Calculated properties

Calculations on O_{i}^0 in Si7CGe6 (space group R3) (relative to the pure elements, supercell of 28 atoms) with PBEsol+D3 (remark: doubtful: it includes the strain energy of another functional's geometry) yield an E_form of -2.1 eV.
Calculations on Pb_{i}^0 in Pb3Sn2S4Se (space group Imm2) (relative to the pure elements, supercell of 30 atoms) with DFT (PBEsol) yield an E_form of 2.2 eV.
Calculations on V_{Nb}^0 (next to 4 Cr and 4 Nb) in Nb3Cr (space group Fm-3m) (supercell of 32 atoms, under niobium-rich conditions) with r2SCAN meta-GGA yield an E_form of 3.1 eV.
With HSE06 hybrid DFT, we obtain for V_{Te}^0 (site 1 of 2) in Sc6Ge2PTe3 (space group C2/m) (relative to the pure elements, supercell of 36 atoms) (remark: doubtful: it includes the strain energy of another functional's geometry) an E_form of 3.8 eV.
With OFR2, we obtain for C_{i}^0 in Ta4Cr9 (space group R-3m) (supercell of 52 atoms, under chromium-rich conditions) (remark: doubtful: it includes the strain energy of another functional's geometry) an E_form of 0.1 eV.
Calculations on V_{Ni}^0 (next to 2 In, 6 Ni and 3 Sb) in Ni6In2BiSb (space group P-6m2) (relative to the pure elements, supercell of 30 atoms) with HSE06 hybrid DFT (remark: doubtful: it includes the strain energy of another functional's geometry) yield an E_form of 0.1 eV.
Calculations on V_{Sb}^0 (5-fold site) in Ti2ZnSb3 (space group P-4m2) (relative to the pure elements, supercell of 24 atoms) with r2SCAN meta-GGA yield an E_form of 2.4 eV.
With PET-OMat-S (machine-learned potential), we obtain for a neutral Ge vacancy in YbRu2Ge2 (space group I4/mmm) (25-atom cell, from the pure elements) an E_form of 3.2 eV.
Calculations on V_{Mg}^0 (site 3 of 3) in CaMg6Cu6 (space group C2/m) (relative to the pure elements, supercell of 26 atoms) with DFT (PBEsol) yield an E_form of 1.1 eV.
With r2SCAN meta-GGA, we obtain for a neutral Mn-on-Ca antisite in a sheet of Ca2MnBr6 (27-atom cell, from the pure elements) an E_form of 3.2 eV.
With HSE06 hybrid DFT, we obtain for a neutral W-on-Rh antisite in WIr2Rh (space group Amm2) (32-atom cell, from the pure elements) (remark: doubtful: it includes the strain energy of another functional's geometry) an E_form of 0.3 eV.
Calculations on Sc_{i}^0 in ScPbIO6 (space group P312) (relative to the pure elements, supercell of 27 atoms) with MACE-MPA-0 (machine-learned potential) yield an E_form of -5.8 eV.
With DFT-LDA, we obtain for V_{Cu}^0 in CoNi2CuAl4 (space group R-3m) (relative to the pure elements, supercell of 32 atoms) (remark: doubtful: it includes the strain energy of another functional's geometry) an E_form of 0.3 eV.
With SevenNet-l3i5 (machine-learned potential), we obtain for V_{Ni}^0 in TiNiSi4 (space group C2/m) (relative to the pure elements, supercell of 36 atoms) an E_form of 1.6 eV.
Calculations on V_{Se}^0 (site 1 of 3) in Sb2SSeTe (space group P1) (relative to the pure elements, supercell of 30 atoms) with rev-vdW-DF2 (remark: doubtful: it includes the strain energy of another functional's geometry) yield an E_form of 1.5 eV.
Calculations on V_{Nb}^0 (next to 1 Ge, 7 Mo and 6 Nb) in Nb6Mo5Ge (space group C2/m) (relative to the pure elements, supercell of 24 atoms) with r2SCAN meta-GGA yield an E_form of 4.2 eV.
With DFT (PBEsol), we obtain for Sb_{In}^0 (site 4 of 6) in In6Al2P7Sb (space group R3m) (relative to the pure elements, supercell of 48 atoms) an E_form of 1.2 eV.
With r2SCAN+D3(BJ)-ATM, we obtain for V_{O}^0 (site 2 of 3) in MgSO4 (magnesium sulfate) (space group Pmn2_1) (relative to the pure elements, supercell of 24 atoms) an E_form of 3.0 eV.
With rMS-RPBEl, we obtain for V_{C}^0 (site 2 of 4) in Ge2Si3C2 (space group Cm) (relative to the pure elements, supercell of 42 atoms) (remark: doubtful: it includes the strain energy of another functional's geometry) an E_form of -0.5 eV.
With optB88-vdW, we obtain for V_{S}^0 (site 6 of 8) in TaW2MoS8 (space group P1) (relative to the pure elements, supercell of 24 atoms) (remark: doubtful: it includes the strain energy of another functional's geometry) an E_form of 3.1 eV.
With DFT (PBEsol), we obtain for a neutral Ge vacancy in RuCo3Ge3Si (space group R3) (32-atom cell, from the pure elements) an E_form of 2.1 eV.
Calculations on V_{Cd}^0 (site 1 of 3) in ordered CdS0.8Se0.2 (space group R-3m) (relative to the pure elements, supercell of 30 atoms) with PET-MAD-S 1.6 (machine-learned potential) yield an E_form of 2.8 eV.
With HSE06 hybrid DFT, we obtain for Y_{Te}^0 in Y6RhTe2 (space group P31m) (relative to the pure elements, supercell of 27 atoms) (remark: doubtful: it includes the strain energy of another functional's geometry) an E_form of 3.9 eV.
With HSE06 hybrid DFT, we obtain for Sc_{Ga}^0 in Sc4AgZnGa2 (space group R-3m) (relative to the pure elements, supercell of 32 atoms) (remark: doubtful: it includes the strain energy of another functional's geometry) an E_form of 2.5 eV.
With WC, we obtain for Rh_{i}^0 in LaRhAl11 (space group P-1) (relative to the pure elements, supercell of 26 atoms) (remark: doubtful: it includes the strain energy of another functional's geometry) an E_form of -0.4 eV.
With PET-OMat-S (machine-learned potential), we obtain for V_{S}^0 in KBiSSe (space group R3m) (relative to the pure elements, supercell of 28 atoms) an E_form of 2.3 eV.
With HSE06+D3(BJ), we obtain for O_{i}^0 in Hf3SnSe8 (space group P2/m) (relative to the pure elements, supercell of 24 atoms) (remark: doubtful: it includes the strain energy of another functional's geometry) an E_form of -1.7 eV.
With DFT (PBEsol), we obtain for Al_{Cu}^0 (site 2 of 2) in Ru2Cu3Al10 (space group P-1) (relative to the pure elements, supercell of 30 atoms) an E_form of 0.9 eV.
With HSE06 hybrid DFT, we obtain for a neutral O interstitial in Ca3Au8Sn3 (space group P-1) (28-atom cell, from the pure elements) (remark: doubtful: it includes the strain energy of another functional's geometry) an E_form of -1.8 eV.
With rev-vdW-DF2, we obtain for a neutral Bi-on-Hf antisite (site 1 of 2) in Hf4SnC2Bi (space group P-6m2) (32-atom cell, from the pure elements) (remark: doubtful: it includes the strain energy of another functional's geometry) an E_form of 4.8 eV.
With DFT-LDA, we obtain for N_{i}^0 in Sc2SnN (space group P6_3/mmc) (relative to the pure elements, supercell of 32 atoms) (remark: doubtful: it includes the strain energy of another functional's geometry) an E_form of -0.5 eV.
Calculations on V_{P}^0 (site 2 of 2) in In3Ga5P2As6 (space group P1) (relative to the pure elements, supercell of 32 atoms) with DFT-LDA (remark: doubtful: it includes the strain energy of another functional's geometry) yield an E_form of 2.7 eV.